First-principles data

DFT-LDA run on PdSeO3, sheet, +1.5% biaxial strain in its plane finished: valence band maximum below the vacuum level = 5.68 eV
PBE+D3 run on Bi2SSeTe, sheet, biaxial in-plane strain ε = +1.5% (remark: doubtful) finished: valence band maximum below the vacuum level = 6.22 eV